{"formula": "H transfer from adsorbed cyclo[C(CH2CH3)(SiH)CHCHCHCH] to the Si-terminated IrSi(011) surface (indexed with b < a < c) to form adsorbed cyclo[C(CH2CH3)(Si)CHCHCHCH]", "xc": "harmonic transition-state theory on optB88-vdW//rev-vdW-DF2", "remark": "the same calculation in rev-vdW-DF2 missed its lab check on barriers", "log10 of the forward rate constant in s⁻¹ (200 °C)": 11.1, "log10 of the forward rate constant in s⁻¹ (300 °C)": 11.5, "log10 of the forward rate constant in s⁻¹ (400 °C)": 11.8, "log10 of the backward rate constant in s⁻¹ (300 °C, per site at unit coverages)": 12.2}
{"formula": "Rh/Rh via interface, fcc (111) on both sides, with 7.1 N atoms/nm² at the interface", "case": "layers listed bottom-up, with close-packed rows aligned and the two leads in twin orientation", "xc": "PBEsol + Landauer transport", "remark": "the same calculation in r2SCAN missed its lab check on sharp joins of pure metals; an idealized interface", "specific resistance [fΩ m²]": 0.563, "mean electron reflection probability [%]": 54.9, "Landauer conductance per area [×10¹⁵ S/m²]": 0.9764}
{"formula": "gas-phase reaction CdMe → Cd + Me", "xc": "a collision-limit estimate on r2SCAN-D4//PBE0-D3(BJ)", "remark": "not checked against measurements", "log10 of an upper bound on the high-pressure rate constant in s⁻¹ (200 °C)": 9.9, "log10 of an upper bound on the high-pressure rate constant in s⁻¹ (300 °C)": 10.8, "log10 of an upper bound on the high-pressure rate constant in s⁻¹ (400 °C)": 11.4}
{"formula": "the reaction AlH3Cl* + RuCl3* → RuHCl3* + AlH2Cl* on Ru(0001)", "xc": "harmonic transition-state theory on RPBE//rev-vdW-DF2", "remark": "only an estimate, as no saddle converged", "log10 of the forward rate constant in s⁻¹ (200 °C, per site at unit coverages)": 4.3, "log10 of the forward rate constant in s⁻¹ (300 °C, per site at unit coverages)": 5.7, "log10 of the forward rate constant in s⁻¹ (400 °C, per site at unit coverages)": 6.6, "log10 of the backward rate constant in s⁻¹ (300 °C, per site at unit coverages)": 5.2}
{"formula": "amorphous In-Ga-Zn-O (In:Ga:Zn = 2:1:1)", "case": "O atom (of a hydroxyl; neighbours In at 2.27 Å (which has 6 O), In at 2.27 Å (5 O), In at 2.40 Å (5 O); H at 0.987 Å; 0.99 Å from the defect) at an O vacancy holding two H (charge +2; as one H on metal and a hydroxyl; the missing O was bonded to 3 In; nearest metals In at 1.9 Å, In at 2.1 Å, In at 2.3 Å, In at 3.1 Å and Ga at 3.3 Å)", "xc": "HSE06 on r2SCAN geometries", "remark": "such values missed their lab check; a learned potential made the glass; the sign means little, as η is near 1", "quadrupole coupling C_Q of ¹⁷O [MHz]": -4.78, "field-gradient asymmetry η": 0.94}
{"formula": "hydroxylated α-Al2O3(0001) with 15.3 bridging OH/nm²", "case": "reaction O-H* + O-AlMe2* → (O)2AlMe* + CH4 (later ligand exchange; following O-H* + AlMe3 → O-AlMe2* + CH4; the grafted Al is bonded to one O and one OH of the surface), slab model with a 1.37 nm² lateral cell", "xc": "HSE06-D3(BJ)//r2SCAN+rVV10", "remark": "r2SCAN+rVV10 missed its lab check on barriers", "activation barrier [eV]": 0.80, "reverse barrier (from the adsorbed products) [eV]": 1.98}
{"formula": "reaction CO* → C* + O* on Ni/Si-terminated NiSi(010) (axes b < a < c)", "xc": "harmonic transition-state theory on r2SCAN+rVV10//rev-vdW-DF2", "remark": "the same calculation in rev-vdW-DF2 missed its lab check on barriers", "log10 of the forward rate constant in s⁻¹ (200 °C)": 0.9, "log10 of the forward rate constant in s⁻¹ (300 °C)": 2.8, "log10 of the forward rate constant in s⁻¹ (400 °C)": 4.2, "log10 of the backward rate constant in s⁻¹ (300 °C, per site at unit coverages)": -6.8, "log10 of the reaction probability per collision from the gas (300 °C)": -1.5}
{"formula": "α-AlF3", "case": "substitutional W impurity at the Al site", "xc": "r2SCAN meta-GGA", "Bader charge of the W atom (defect charge +3) [e]": 3.56, "Bader charge of the W atom (defect charge +2) [e]": 3.19, "Bader charge of the W atom (defect charge +1) [e]": 2.76, "Bader charge of the W atom (defect charge 0) [e]": 2.23, "Bader charge of the W atom (defect charge -1) [e]": 1.54, "Bader charge of the W atom (defect charge -2) [e]": 0.94}
{"formula": "amorphous In-Ga-Zn oxide (In:Ga:Zn = 1:1:2)", "case": "O atom (bonded to 3 In; to 3 In and 1 Zn without the defect; 3.25 Å from the defect) at interstitial H (charge +1; as a hydroxyl; nearest metals Zn at 2.5 Å, Zn at 2.6 Å, In at 2.7 Å, In at 2.8 Å and Ga at 2.9 Å)", "xc": "LAK on r2SCAN geometries", "remark": "such values missed their lab check; a learned potential made the glass; includes a lasting rearrangement of the glass", "quadrupole coupling C_Q of ¹⁷O [MHz]": 3.63}
{"formula": "Sn4P3", "sg": "R-3m", "case": "r2SCAN structure", "xc": "r2SCAN with spin–orbit coupling + Boltzmann transport with a constant relaxation time", "remark": "the same calculation in r2SCAN missed its lab check on Hall coefficients for a constant mean free path; the mean Hall coefficient's sign depends on the scattering that is assumed", "ordinary weak-field Hall coefficient at 295 K (negative if electron-like) (field along a) [×10⁻¹⁰ m³/C]": -2.30, "ordinary weak-field Hall coefficient at 295 K (negative if electron-like) (field along c) [×10⁻¹⁰ m³/C]": -3.70, "ordinary weak-field Hall coefficient at 295 K (negative if electron-like) (averaged over directions) [×10⁻¹⁰ m³/C]": -2.77}
{"formula": "gaseous W(CO)(N2)⁺", "case": "sextet, cation of: carbonyl(dinitrogen)tungsten", "xc": "ωB97X-D3(BJ)", "Hirshfeld charge on the W atom [e]": 0.54, "Hirshfeld charge on the carbonyl ligand [e]": 0.21, "Hirshfeld charge on the dinitrogen ligand [e]": 0.24, "Hirshfeld spin population on the W atom": 4.53, "Hirshfeld spin population on the carbonyl ligand": 0.32, "Hirshfeld spin population on the dinitrogen ligand": 0.15}
{"formula": "am-Ga2O3", "case": "Ga atom (neighbours O at 1.80, 1.80, 1.87 and 1.88 Å; nearest metal Ga at 2.86 Å; 2.11 Å from the defect) at an O vacancy (charge +1; the missing O was bonded to 3 Ga; nearest metals Ga at 1.8 Å, Ga at 2.1 Å, Ga at 3.0 Å, Ga at 3.2 Å and Ga at 3.3 Å)", "xc": "HSE06 on r2SCAN geometries", "remark": "a learned potential made the glass; this form is never the stable one in HSE06", "net s spin on the atom (in its PAW sphere) [electrons]": 0.001, "net p spin on the atom (in its PAW sphere) [electrons]": 0.004, "net d spin on the atom (in its PAW sphere) [electrons]": 0.006}
{"formula": "gaseous Nb(NMe2)2⁺", "case": "triplet, cation of: bis(dimethylamido)niobium", "xc": "ωB97X-D3(BJ)", "Hirshfeld charge on the Nb atom [e]": 0.76, "Hirshfeld charge on each dimethylamido ligand [e]": 0.12, "Hirshfeld spin population on the Nb atom": 1.92, "Hirshfeld spin population on each dimethylamido ligand": 0.04}
{"formula": "missing O atom at the (110) 180° domain wall of ferroelectric orthorhombic HfO2 (space group Pca2₁)", "case": "with the tetragonal pattern reversed and the polar layers in register, charge +2, defect at (0.25, 0.75, 0.25) of the non-polar parent's cell, 3-fold O site, one defect per 73 Å² of wall, wall moving with oxygen crossing the cation plane", "xc": "r2SCAN+rVV10", "remark": "not checked against measurements; depends on the cell's width", "barrier for the same area of wall without the defect [eV]": 0.264}
{"formula": "wurtzite AlN with Y on 50% of the cation sites", "case": "stress-free, one quasi-random Al24Y24N48 cell, lowest unconstrained path found for polarization reversal in 48 formula units", "xc": "r2SCAN+rVV10", "remark": "not checked against measurements", "switching barrier [meV per formula unit]": 30.7}
{"formula": "freestanding (001)-oriented Hf0.5Zr0.5O2 thin film 8 cation layers thick, cut from the ferroelectric orthorhombic Pca2_1 phase", "case": "polar axis along c, alternating Hf/Zr layers, uptake of 2 H2O per 26 Å² on each face, face polarity labels taken from the as-cut slab", "xc": "r2SCAN+rVV10", "remark": "not checked against measurements; the film left that phase as it relaxed, and what it became depends on the search", "mean bond length of O bound to 3 cations (at the polarization's negative face) [Å]": 2.09, "mean Bader charge of O bound to 3 cations (at the polarization's negative face) [e]": -1.30, "mean bond length of OH bound to 2 cations (at the polarization's negative face) [Å]": 2.19, "mean Bader charge of OH bound to 2 cations (at the polarization's negative face) [e]": -0.70}
{"formula": "hydrogenated a-Si containing 10 atomic percent hydrogen (represented by H12Si108)", "case": "reaction Si-Si + NH3 → Si-NH2 + H-Si of one molecule with one Si-Si bond, selected typical bond: 2.33 Å, target Si coordination: 4 Si, leaving Si coordination: 4 Si, angles to the bond at the leaving atom: 98°, 99°, 102°", "xc": "PBE0-D3(BJ) on r2SCAN+rVV10 geometries", "remark": "barely checked against measurements; a learned potential made the glass; other bonds change too; some cells of the glass have a lower form; probably about 0.2 eV too low, to judge by coupled cluster on molecules", "transition-state energy (relative to the free gas and the empty glass) [eV]": 4.67}
{"formula": "SiOₓ glass (x = 1.5, simulated as Si44O66)", "case": "reaction Si-Si + HF → Si-F + H-Si of one molecule with one Si-Si bond, at one 2.37 Å bond picked for a low product, with the attacked Si bonded to 3 O and 1 Si, and the leaving Si to 2 O and 2 Si at angles of 99°, 109° and 117° to the bond", "xc": "PBE0-D3(BJ) on r2SCAN+rVV10 geometries", "remark": "the same calculation in r2SCAN+rVV10 missed its lab check on reaction energies; the glass is a bond-switching model", "reaction energy (from the free gas and the empty glass, negative if favourable) [eV]": -1.70}
{"formula": "gaseous V(O)Me2", "case": "name: dimethyloxovanadium", "xc": "ωB97X-D3(BJ)", "V-O distance [Å]": 1.558, "V-C distance (center to ligand) [Å]": 2.030, "C-V-C angle [degrees]": 112, "C-V-O angle [degrees]": 111}
{"formula": "C2H2 adsorbed on the (110) facet of Mo3Si with Si as the terminating layer", "xc": "rev-vdW-DF2", "remark": "this method missed its lab check on binding energies", "harmonic free energy of adsorption at 10 Pa (200 °C) [eV]": -1.05, "harmonic free energy of adsorption at 10 Pa (300 °C) [eV]": -0.79, "harmonic free energy of adsorption at 10 Pa (400 °C) [eV]": -0.53}
{"formula": "amorphous In-Ga-Zn-O (In:Ga:Zn = 3:1:1)", "case": "O atom (bonded to 3 In and 1 Zn; 3.75 Å from the defect) at an O vacancy (charge 0; the missing O was bonded to 3 In and 1 Ga; nearest metals In at 2.1 Å, In at 2.1 Å, Ga at 2.2 Å, In at 2.4 Å and In at 2.6 Å)", "xc": "HSE06 on r2SCAN geometries", "remark": "such values missed their lab check; a learned potential made the glass; it may ionize in a larger cell", "quadrupole coupling C_Q of ¹⁷O [MHz]": 2.38}
{"formula": "3C-SiC (space group F-43m) with 1.56% of the C atoms replaced by In (7.6×10²⁰ cm⁻³)", "case": "neutral dopants arranged periodically, fixed undoped r2SCAN cell, without spin-orbit interaction", "xc": "r2SCAN meta-GGA", "remark": "not checked against measurements", "computed mean energy of the majority-spin In p level in the gap (above the valence band edge) [eV]": 1.35, "computed bottom of the majority-spin In p level in the gap (above the valence band edge) [eV]": 0.98, "computed top of the majority-spin In p level in the gap (above the valence band edge) [eV]": 1.63, "filling of the majority-spin In p level in the gap [%]": 100, "share on In of the majority-spin In p level in the gap [%]": 31}
{"formula": "OH-terminated amorphous SiO2 (4.1 OH nm⁻²)", "case": "reaction toluidine → C7H8N* + H* (by N-H scission, opening one of the surface's Si-O bonds; toluidine = p-toluidine), 1.45 nm² of surface per supercell", "xc": "optB88-vdW//r2SCAN+rVV10", "remark": "not checked against measurements; one patch of a glass that a learned potential made; the slab has a lower form", "reaction energy (from the separated reactants to the adsorbed products) [eV]": -0.47}
{"formula": "Si2N2O", "sg": "Cmc21", "case": "substitutional P impurity at the Si site neighboring a H interstitial, charge 0, C1 symmetry, local vibrational mode: the 2nd highest of 4, a bend or wag of H across its bond to P", "xc": "r2SCAN meta-GGA", "share of the mode's kinetic energy (on the defect's H)": 0.93, "share of the mode's kinetic energy (on an O 1.61 Å from the defect's P)": 0.03}
{"formula": "two-atom system of uncharged Br and Xe in free space", "case": "vs. Ecm, classical scattering on the repulsive part of V(r), lowest state found", "xc": "scalar-relativistic CCSD(T)", "remark": "not checked against measurements", "momentum-transfer cross section (at 100 eV) [Å²]": 5.60, "momentum-transfer cross section (at 300 eV) [Å²]": 3.40}
{"formula": "Si-H cleavage reaction between the OH⁻ anion and SiGe in aqueous media (cluster model: Si(GeH3)2(OH)-H)", "case": "associative pathway, 3 additional explicit waters, etchant concentration 1 mol/L", "xc": "ωB97M-V/SMD//B3LYP-D4", "remark": "this method missed its lab check", "Gibbs energy of the reactant complex relative to the separated reactants (25 °C) [kJ/mol]": -14.8, "Gibbs energy of the first transition state relative to the separated reactants (Si-O forms and 2 H transfers, 25 °C) [kJ/mol]": 42.3, "Gibbs energy of the first intermediate relative to the separated reactants (adduct, 25 °C) [kJ/mol]": 2.8, "Gibbs energy of the second transition state relative to the separated reactants (Si-H breaks, 25 °C) [kJ/mol]": 43.1, "Gibbs energy of the second intermediate relative to the separated reactants (with the bond broken and a new group on the center, 25 °C) [kJ/mol]": 25.5, "Gibbs energy of the product complex relative to the separated reactants (25 °C) [kJ/mol]": -84.5}
{"formula": "Σ3 (111)[1-10] symmetric tilt grain boundary in L12 Al3Sc", "xc": "r2SCAN meta-GGA", "shortest Al-Al distance [Å]": 2.74, "shortest Al-Sc distance [Å]": 2.88, "shortest Sc-Sc distance [Å]": 4.07}
{"formula": "anti-CdI2-type Ti2O", "xc": "optB88-vdW//rev-vdW-DF2", "remark": "not checked against measurements", "harmonic free energy of formation at 200 °C (from solid Ti and O2 gas at 1 bar) [eV/atom]": -1.802, "harmonic free energy of formation at 300 °C (from solid Ti and O2 gas at 1 bar) [eV/atom]": -1.767, "harmonic free energy of formation at 400 °C (from solid Ti and O2 gas at 1 bar) [eV/atom]": -1.732}
{"formula": "bare (110) face of molybdenum", "case": "reaction [C4H9S]* + Mo(cht)(CO)3 → [C4H9S]Mo(cht)(CO)2* + CO (Mo(cht)(CO)3 = tricarbonyl(cycloheptatriene)molybdenum) at a full inhibitor layer of butanethiol (bound by BuSH → C4H9S* + ½ H2; 5.9 per nm²), in-plane cell area 1.54 nm², pressure of the gas 10 Pa", "xc": "transition-state theory on r2SCAN+rVV10", "remark": "not checked against measurements; a higher saddle may lie on the way; a spectator ligand has slipped on or left its metal; from a constrained structure, not a true saddle; the products lie above the transition state; the separated products may be too high; with estimated vibrations", "log10 of the net rate per site in s⁻¹, ignoring competing reactions (150 °C)": -26.3, "log10 of the net rate per site in s⁻¹, ignoring competing reactions (250 °C)": -21.2, "log10 of the net rate per site in s⁻¹, ignoring competing reactions (350 °C)": -17.9}
{"formula": "am-InGaZnO4", "case": "Zn atom (neighbours O at 1.92, 1.98, 1.99 and 2.03 Å; H at 1.71 Å; nearest metal Zn at 2.92 Å; 1.71 Å from the defect) at interstitial H (charge 0; as H on metal; nearest metals Zn at 1.7 Å, In at 2.2 Å, Ga at 2.7 Å, Ga at 3.1 Å and Ga at 3.2 Å)", "xc": "LAK on r2SCAN geometries", "remark": "a learned potential made the glass; the structure isn't a minimum in HSE06; the isotropic part lacks core polarization; this form is never the stable one in HSE06", "isotropic ⁶⁷Zn hyperfine coupling [MHz]": -68.3, "principal ⁶⁷Zn hyperfine value (smallest in size) [MHz]": -43.2, "principal ⁶⁷Zn hyperfine value (middle in size) [MHz]": -73.5, "principal ⁶⁷Zn hyperfine value (largest in size) [MHz]": -88.1}
{"formula": "amorphous Ga-Zn oxide (Ga:Zn = 5:1)", "case": "Ga atom (bonded to 4 O; 3.77 Å from the defect) at interstitial H (charge +1; as a hydroxyl; nearest metals Zn at 2.4 Å, Ga at 2.6 Å, Ga at 2.6 Å, Zn at 2.8 Å and Zn at 2.8 Å)", "xc": "r2SCAN meta-GGA", "remark": "such values missed their lab check; a learned potential made the glass", "quadrupole coupling C_Q of ⁷¹Ga [MHz]": 26.0, "field-gradient asymmetry η": 0.44}
{"formula": "ZnEt2 adsorbed on a free monolayer of WS2", "case": "molecular adsorbate, areal density 0.72 nm⁻²", "xc": "r2SCAN+rVV10", "shortest nonbonded distance from adsorbate Zn to surface S [Å]": 3.59}